| formula | system | method | remark | result |
|---|---|---|---|---|
| antipolar orthorhombic (Pbca) Hf0.5Zr0.5O2 with La on 6.25% of the cation sites, Gd on 6.25% of the cation sites and compensating vacancies on 3.12% of the O sites | stress-free, one quasi-random Hf14Zr14La2Gd2O62 cell | r2SCAN+rVV10 | - | mean net Bader charge of La 2.15 e; mean net Bader charge of Hf 2.72 e; mean net Bader charge of Zr 2.68 e; mean net Bader charge of Gd 2.20 e; mean net Bader charge of O -1.36 e |
| a shorted capacitor of wurtzite AlN (0001) between Ni(001) electrodes | 8 cation planes thick, fcc Ni strained to fit the film, abrupt single-domain model, planes counted from the interface that the polarization points away from | r2SCAN+rVV10 | not checked against measurements; the electrode is strained by up to 5.8% | average Bader charge of the cations in cation plane 1 2.39 e; average Bader charge of the cations in cation plane 2 2.40 e; average Bader charge of the cations in cation plane 3 2.40 e; average Bader charge of the cations in cation plane 4 2.40 e; average Bader charge of the cations in cation plane 5 2.40 e; average Bader charge of the cations in cation plane 6 2.40 e |